Calculated properties

Within r2SCAN, the Au-In-Bi compound Au2In2Bi (P-3m1) (remark: doubtful: the k-mesh, or the interpolation on it, may be too coarse) is found to have a density of states within about 0.2 eV of the Fermi energy of 0.391 states/eV per atom.
BaCdPt (P4/nmm) was studied in OFR2, where its density of states within about 0.2 eV of the Fermi energy equals 0.299 states/eV per atom.
HfMo3N4 (C2/m) was studied in vdW-DF-cx, where its density of states within about 0.2 eV of the Fermi energy equals 0.372 states/eV per atom.
Within PBEsol, the Mo-Sn-Ga compound Mo6SnGa (P4/mmm) is found to have a density of states within about 0.2 eV of the Fermi energy of 0.920 states/eV per atom, an arithmetic mean of the Voigt and Reuss shear moduli of 45.77 GPa, a Young's modulus E in the Hill approximation of 128.9 GPa, a C11 of 364.5 GPa, a C12 of 116.3 GPa and a C13 of 217.6 GPa.
Within PBEsol, the Ba-Cu compound Ba2Cu3 (R-3m) is found to have a density of states within about 0.2 eV of the Fermi energy of 0.489 states/eV per atom.
the Nb-Ta-Mo compound Nb4Ta3Mo2 (P-3m1) was studied in HSEsol+SOC (remark: doubtful), where its density of states within about 0.2 eV of the Fermi energy equals 0.847 states/eV per atom.
the Mo-W-Co compound MoWCo3 (Cc) was studied in r2SCAN, where its density of states within about 0.2 eV of the Fermi energy equals 0.882 states/eV per atom.
Within rev-vdW-DF2, the Ru-Mo compound RuMo3 (P21/m) is found to have a density of states within about 0.2 eV of the Fermi energy of 0.948 states/eV per atom.
Ni2Ga2Se5 (P-3m1) was studied in BEEF-vdW, where its density of states within about 0.2 eV of the Fermi energy equals 0.492 states/eV per atom.
YRu2BP (Cmcm) was studied in HSE06, where its density of states within about 0.2 eV of the Fermi energy equals 0.340 states/eV per atom.
the Ag-Cu-Mg-Zn compound AgCu4Mg3Zn (Fmm2) was studied in HISS, where its density of states within about 0.2 eV of the Fermi energy equals 0.225 states/eV per atom.
Within LDA, the Pd-Mn compound Pd5Mn (Cmmm) is found to have a density of states within about 0.2 eV of the Fermi energy of 1.191 states/eV per atom, a degree of spin polarisation around EF of 10.88 % and a largest single-site spin moment (m_max) of 3.990 μ_B.
Within LDA, SnGe2STe2 (P-3m1) (2 GPa) (remark: doubtful) is found to have a density of states within about 0.2 eV of the Fermi energy of 0.042 states/eV per atom.
Within LDA (VWN), the Cr-Mn-Pt compound CrMn2Pt (Fm-3m) (lattice parameters set to CrMn2Co values) (remark: doubtful) is found to have a density of states within about 0.2 eV of the Fermi energy of 1.229 states/eV per atom, a mean Fermi velocity ⟨vF⟩ of 1.966 10⁵ m/s, a degree of spin polarisation around EF of 9.84 % and a largest single-site spin moment (m_max) of 2.884 μ_B.
Within HSE06, B2 VRu (Pm-3m) (4 GPa) is found to have a density of states within about 0.2 eV of the Fermi energy of 1.169 states/eV per atom and a mean Fermi velocity ⟨vF⟩ of 4.042 10⁵ m/s.
La5CoSn (P4/mmm) (-1.2% biaxial strain in the (001) plane) was studied in HSE06, where its density of states within about 0.2 eV of the Fermi energy equals 0.757 states/eV per atom.